Formula	Symmetry	System	Theory	Result
PtCuAl4	I422, No. 97	substitutional Sn impurity at the Al site (SnAl), 1 out of 16	DFT (PBE)	average DOS within approximately ±0.4 eV of the Fermi level 0.349 states/eV per atom
FePtPdNi	Pmmm, No. 47	-	DFT (PBEsol)	average DOS within approximately ±0.4 eV of the Fermi level 0.950 states/eV per atom; spin polarisation near the Fermi level -49.95 %; polycrystalline shear modulus in the Voigt-Reuss-Hill approximation 95.31 GPa; E_VRH 250.3 GPa; largest atomic spin magnetic moment 3.120 μB; Voigt-Reuss-Hill Poisson ratio ν_VRH 0.313
Hf4CN3	C2/m	-	r2SCAN meta-GGA	average DOS within approximately ±0.4 eV of the Fermi level 0.250 states/eV per atom
G-phase Ti6Ni16Ge7	-	neutral Ni self-interstitial (Ni_i), supercell of 29 atoms	r2SCAN meta-GGA	average DOS within approximately ±0.4 eV of the Fermi level 0.621 states/eV per atom